{"compound": "o-phase Hf0.5Zr0.5O2 MIM stack with TiN(111) as both electrodes", "system": "Zr atom (bonded to 7 O at 2.02 to 2.41 Å; 4.0 Å from the defect's centre; 2.7 Å into the orthorhombic Hf0.5Zr0.5O2 from the electrode's outer plane that the polarization points towards) at Cl on O's site (1.6 Å into the orthorhombic Hf0.5Zr0.5O2 from the electrode's outer plane that the polarization points towards) in a stack", "method": "r2SCAN ΔSCF", "remark": "atoms' shifts narrowly missed their lab check; one small model of the interface; includes a wider rearrangement of the stack; atoms move off their sites; the stack's own moments are left out; without the defect, a final state screened by an electron from the metal, up to 1 eV under the poorly screened one; a final state screened by an electron from the metal, up to 1 eV under the poorly screened one", "defect-induced shift in the Zr 3d binding energy of the same atom [eV]": -0.03}
{"compound": "orthorhombic Hf0.5Zr0.5O2(100) on amorphous Al2O3", "system": "Zr atom (bonded to 6 O at 2.01 to 2.24 Å; 2.4 Å from the defect's centre; 1.5 Å into the orthorhombic Hf0.5Zr0.5O2 from the interface) at an O vacancy (charge +2; at the interface) in a stack", "method": "PBEsol ΔSCF on HSE06 geometries", "remark": "atoms' shifts narrowly missed their lab check; one small model of the interface; the alloy is an ordered stand-in", "Zr 3d binding-energy shift relative to the defect-free orthorhombic Hf0.5Zr0.5O2 mean line [eV]": 0.22, "initial-state ΔEB of Zr 3d relative to the mean line in orthorhombic Hf0.5Zr0.5O2 without the defect [eV]": 0.10, "final-state relaxation contribution to the Zr 3d binding energy shift relative to the average for atoms inside pristine orthorhombic Hf0.5Zr0.5O2 [eV]": 0.12}
{"compound": "monoclinic ZrO2", "space_group": "P21/c", "system": "Sr on Zr's site next to interstitial H, charge -1, atom: Zr with 7 O at 2.13 to 2.19 Å and 1 H at 2.31 Å, 2.3 Å from the defect", "method": "PBEsol ΔSCF on r2SCAN geometries", "remark": "such values missed their lab check, which had only other elements", "Zr 3d XPS chemical shift relative to the defect-free host [eV]": 0.00}
{"compound": "sapphire (Al2O3)", "system": "complex formed by a Si atom occupying an Al lattice site and a Zr atom occupying an Al lattice site, charge -2, atom: Zr with 6 O at 1.99 to 2.25 Å, part of the defect", "method": "r2SCAN ΔSCF", "remark": "such values missed their lab check, which had only other elements; less sure, as charge may have moved towards the hole", "Zr 3d core-level binding energy shift relative to substitutional Zr on the Al site in charge state +1 [eV]": -3.36, "Zr 3d XPS shift due to final-state effects (referenced to zirconium substituting for aluminum in the +1 charge state) [eV]": -0.45}
{"compound": "(100)-oriented orthorhombic Hf0.5Zr0.5O2 on amorphous SiO2", "system": "Zr atom (bonded to 6 O at 2.02 to 2.33 Å; 2.3 Å from the defect's centre; 1.5 Å into the orthorhombic Hf0.5Zr0.5O2 from the interface) at an O vacancy (charge 0; 0.4 Å into the orthorhombic Hf0.5Zr0.5O2 from the interface) in a stack", "method": "r2SCAN ΔSCF on HSE06 geometries", "remark": "atoms' shifts narrowly missed their lab check; one small model of the interface; the alloy is an ordered stand-in", "defect-induced shift in the Zr 3d binding energy of the same atom [eV]": -0.19}
{"compound": "ZrSiO4", "space_group": "I4_1/amd", "system": "La atom occupying a Zr lattice site, charge -1, atom: Zr with 8 O at 2.12 to 2.39 Å, 3.7 Å from the defect", "method": "r2SCAN ΔSCF", "remark": "such values missed their lab check, which had only other elements", "Zr 3d XPS chemical shift relative to the defect-free host [eV]": -0.28, "Zr 3d initial-state CLS vs. defect-free bulk [eV]": -0.29, "final-state relaxation contribution to the Zr 3d BE shift from the perfect-lattice value [eV]": 0.01}
{"compound": "bilayer of a-ZrO2 on top of a-Al2O3", "system": "Zr atom (bonded to 6 O at 2.03 to 2.31 Å; 2.5 Å from the defect's centre; 4.1 Å into the amorphous ZrO2 from the interface) at an O vacancy (charge +1; spin moment 1 μB; 5.6 Å into the amorphous ZrO2 from the interface) in a stack", "method": "HSE06 ΔSCF", "remark": "atoms' shifts narrowly missed their lab check; one small model of the interface; the mean of any spin-split line; includes a wider rearrangement of the stack", "Zr 3d BE shift (reference: mean peak position inside the amorphous ZrO2, defect absent) [eV]": -1.08}
{"compound": "cubic Y2O3", "space_group": "Ia-3", "system": "Zr on Y's site next to a vacancy of O, charge +1, on the Y site with 6 O at 2.25 to 2.33 Å, atom: Zr with 5 O at 2.08 to 2.22 Å, part of the defect", "method": "HSE06 ΔSCF on r2SCAN geometries", "remark": "such values missed their lab check, which had only other elements", "Zr 3d core-level binding energy shift relative to substitutional Zr on the Y site in charge state +1 [eV]": -1.20}